[HSE06] near-interface trivalent germanium (two Ge back bonds, one O back bond), GeO2 on Ge(001), 0.9 Å into the Ge from interface 1, total charge +1, reaction: Ge-H + H on an anion → bare Ge + H2 (remark: one path at one site in one model; not checked against measurements): reverse reaction barrier = 0.12 eV
[HSE06] wurtzite GaN co-doped with Li (2.08% of cation sites) and Hf (4.17% of cation sites), stress-free, one quasi-random Ga45Hf2LiN48 cell (remark: not checked against measurements): piezoelectric coupling coefficient kt^2 = 2.3 %
[RPBE//rev-vdW-DF2] RuF* → Ru* + F* on Al-terminated RuAl(100) (remark: this method puts whole depositions too far uphill): surface reaction energy ΔE, each adsorbate in its own cell = -0.73 eV
[PBEsol] Si at the Ir(111)/TaN(0001) coincidence interface with Ta-terminated WC-type TaN, one solute atom per 1.02 nm², matched at 16:13 surface cells, rotated by 13.9°, TaN strained by 2.7% and 2.7% (remark: the same calculation in r2SCAN missed its lab check; an idealized interface, with no sites tried inside the TaN; the conductor would break within itself first): Rice-Wang change in work of separation per solute atom, solute on the TaN fracture surface (negative if embrittling) = -0.05 eV
[PBEsol] m-ZrO2, diffusion of Zr-site Ti via Zr vacancies, path: the lowest for long-range travel along one line, charge -4 (remark: not checked against measurements): migration energy = 2.20 eV
[HISS] oxygen vacancy (V_O) close to the interface between amorphous Al2O3 and amorphous InGaZnO4, 1.2 Å into the amorphous Al2O3 from interface 1, total charge +1, reaction: H in the O vacancy → the vacancy + H on a nearby anion (remark: one path at one site in one model; the reactants have a lower arrangement; not checked against measurements): activation barrier in the forward direction = 2.14 eV
[r2SCAN+rVV10//rev-vdW-DF2] reaction Zn(Me-amd)* → Zn* + Me-amd* on Cu(111), Me-amd: N,N'-dimethylacetamidinate (remark: this method puts whole depositions too far uphill): surface reaction energy ΔE, each adsorbate in its own cell = 0.05 eV
[RPBE//rev-vdW-DF2] CH3C(CH)(CH3)NH2* → CH3C(C)(CH3)NH2* + H* on Ni(111) (remark: not checked against measurements): surface reaction energy ΔE, each adsorbate in its own cell = -0.22 eV
[HSE06 on r2SCAN geometries] a-InGaO (In:Ga = 3:1), Ga atom (neighbours O at 1.87, 1.89 and 1.89 Å; H at 1.53 Å; nearest metal In at 3.00 Å; 1.53 Å from the defect) at interstitial H (charge -1; as H on metal; nearest metals Ga at 1.5 Å, In at 2.3 Å, In at 2.5 Å, In at 3.3 Å and Ga at 3.4 Å) (remark: such values missed their lab check; a learned potential made the glass; usually not the lowest form at this charge; includes a lasting rearrangement of the glass): ⁷¹Ga quadrupolar coupling constant C_Q = -19.6 MHz, asymmetry parameter η of the electric field gradient tensor = 0.75
[ωB97M-V/SMD//B3LYP-D4 with 12 explicit outer waters] [Pb(HO2)3(H2O)]⁻ anion in water, seesaw, singlet, ligand bound by 3 O, protonated at O ×3; ligand, in any protonation state: peroxide: sum of IAO charges on the outer-shell water molecules = -0.38 e
[PBEsol on r2SCAN geometries] TiAl3 (No. 139), vacancy-assisted Li migration, on Al's site, paired with a vacancy of Al (remark: not checked against measurements; an upper bound; activation energies built on it missed their lab check): in-plane migration barrier, (001) plane = 1.20 eV, upper bound on the 3D migration barrier = 1.54 eV, E_saddle,max (solute hops) − E_min (solute–vacancy pair) = 0.87 eV
[optB88-vdW//rev-vdW-DF2] cyclo[CCCHCHCHCH]* → CCHCHCHCHC* on Si-terminated Mo3Si(110) (remark: the same calculation in rev-vdW-DF2 missed its lab check): forward barrier Ea,fwd, referenced to the adsorbed reactant = 1.52 eV
[r2SCAN+rVV10] calcium-doped wurtzite ZnO (50% of cation sites), stress-free, one quasi-random Zn24Ca24O48 cell: Zn effective coordination number = 3.9, mean Zn bond length = 1.993 Å, Ca effective coordination number = 4.5, mean Ca bond length = 2.260 Å, O effective coordination number = 3.7, mean O bond length = 2.091 Å
[r2SCAN+rVV10//rev-vdW-DF2] elementary step CHCHCHCHCHC* + * → CHCHCH* + CHCHC* on tetragonal MoSi2(112) with Si termination (remark: the same calculation in rev-vdW-DF2 missed its lab check): forward barrier Ea,fwd, referenced to the adsorbed reactant = 1.58 eV
[r2SCAN + Kubo-Greenwood on PBEsol geometries] WSi2 (I4/mmm), antisite disorder, long-range order parameter 0.50, where 1 is ordered and 0 random, atoms at rest, averaged over directions (remark: not checked against measurements; the host has few or slow carriers, so it may be off severalfold; spin-orbit coupling, which is left out, would probably raise it; the lattice partly rebuilt itself on relaxing; a cell changed shape, which a film might not allow): ρ0 = 260 μΩ·cm
[LDA] zinc blende GaN with compensating vacancies on 4.17% of the cation sites and compensating vacancies on 4.17% of the N sites, stress-free, Ga46N46 cell (remark: not checked against measurements): energy relative to the wurtzite phase = 24.6 meV per formula unit